Computed values

MoNiCuAl (F4̄3m, no. 216) / EAM (force field) / volume: 14.0 Å³/atom
Mg4PdAl (I422) / rMS-RPBEl / volume: 20.1 Å³/atom